| compound | symmetry | case | functional | substitution energy [eV] |
|---|---|---|---|---|
| ordered PtS0.75Se1.25 | P3m1 | substitutional Fe impurity at the Pt site (site 4 of 4), 1/12 substitution | rev-vdW-DF2 | 0.1 |